DFT results

## CSe₂ (Cmce), 3 GPa
RPA@r²SCAN results
enthalpy with the P42/mnm phase taken as zero: -32.24 meV per atom